Simulation summary

| compound | symmetry | case | functional | remark | result |
|---|---|---|---|---|---|
| CdZn₂SSe₂ | C222 | - | PET-OMat-S (machine-learned potential) | - | V/N 21.8 Å³/atom |
| W₂S₃Te | P3m1 | As_S center (site 2 of 6), 1 in every 18 substituted | r2SCAN+D3(BJ) | doubtful | computed max. energy gap near E_F 0.374 eV |
| Rh₅CuAl₆ | Immm | - | SevenNet-l3i5 (machine-learned potential) | - | V/N 13.5 Å³/atom |
| K₃BiO₄ | P1̄ | neutral V_O center (site 1 of 4), 32 atoms/cell | DFT (LDA) | - | computed max. energy gap near E_F 0.895 eV; computed E_gap (HOMO-LUMO) 0.895 eV |
| Au₃Ag₂In₃ | P6₃/mcm | - | DFT-r2SCAN | - | N(E) within ~0.4 eV of E_F 0.268 states/eV per atom |
| TaNbCo4Ga2 | P4/mmm | - | DFT-PBEsol | - | net spin moment 0.49 Bohr magnetons per atom |
| ScCo₂Ga₃ | Cmcm | - | HISS | - | computed energy band gap 0.00 eV |
| RbLiCdS2 | I-4m2 | neutral Li-on-Cd antisite, 25-atom cell | DFT-PBEsol | doubtful: the moment doesn't fit the electron count, so bands are partly filled on this k-mesh | total magnetization of the cell 0.503 μ_B; largest local magnetic moment (spin contribution) 0.048 μ_B |
| TaNbMo2 | Cmm2 | (010) surface, 9.2 Å film | DFT (LDA) | - | work function φ 4.83 eV |
| HgZnSe₂ | Pna2₁ | (100)-oriented surface, 7.2 Å thick film | BLYP+D3 | - | ionization potential 5.37 eV |
| Rb₂ZrClBr₅ | I4mm | - | DFT-r2SCAN | - | lattice parameter along the a axis 7.600 Å; unit-cell edge length c 10.58 Å |
| BaPd₄Bi₂ | P4₂/mnm | Sn_Bi center, 1 in every 8 substituted | DFT-r2SCAN | - | ΔE_sub -0.35 eV |
| Sn₄Cd₅PbSe₂Te₈ | Amm2 | - | DFT-PBEsol | doubtful: the cell and its end members may not have kept one structure | energy relative to the composition-weighted average of Sn₂Pb₃SeTe₄ and Sn₂Cd₃SeTe₄ in their I4/mmm forms 8.369 meV/atom |
| NbVMo₃ | Cmcm | (010)-oriented surface, 15.6 Å thick film | DFT-HSE06 | - | N(E) within ~0.2 eV of E_F 0.517 states/eV per atom |
| IrNi₂ | I4/mmm | - | DFT-r2SCAN | - | N(E) within ~0.2 eV of E_F 1.595 states/eV per atom; Fermi velocity averaged over the Fermi surface 3.177 10⁵ m/s |
| Hg₇BiO₈ | Cm | two solute atoms near each other | optPBE-vdW | doubtful: it includes the strain energy of another functional's geometry | pair interaction energy E_int (negative values indicate attraction) -0.348 eV |